Compound; Space group; Case; Theory; Result
tetragonal nickel gallium silicide (Ni6GaSi); P4/mmm; -; r²SCAN; K_0 220 GPa
RbIn4; I4/mmm; (100) surface; r²SCAN; surface energy 0.45 J/m²
(110)-oriented thortveitite-type yttrium disilicate surface; -; -; r²SCAN; ionization potential (IP) 6.52 eV
hexagonal yttrium nickel aluminum selenide (Y3NiAlSe7); P63; double counting: following, bands: pbesol, kelvin: 600; PBEsol+DMFT at 600 K; magnetic-ion character at the poorer band edge in DMFT, set to 0 if gapless or if a wide band determines the gap 19 %